bare Pnma-NiSi(010) (shortest cell edge along b), Cl atom (bonded to Si of the surface; one of 2 alike) of reacted SnCl4 (split into Cl2Sn (on Ni and Si) and 2 × Cl (on Si)), coverage 0.89 per nm² / RPBE ΔSCF on r2SCAN+rVV10 geometries (remark: not checked against measurements; the thin slab distorts; the surface is metastable, as it has a lower form; other products may be lower) / ΔEB(Cl 2p3/2) relative to Sn-bonded Cl in SnCl₄ gas with the surface's pre-adsorption work function added: -2.88 eV
the aqueous cleavage of the In-Sb bond of InCl2(H2O)-SbH2 (a cluster model of InSb) by HCl, 3 further explicit waters, etchant at 1 mol/L, its parts already together, a path on which the metal first binds the new group / r2SCAN-D4/SMD//B3LYP-D4 (remark: this method missed its lab check; in ωB97M-V/SMD it lies below a neighboring minimum, so is no barrier from that side; includes the metal's uptake of water; the metal may hold too few waters) / relative Gibbs energy of TS3 (In-Sb scission, 25 °C, separated reactants = 0): 23.9 kJ mol⁻¹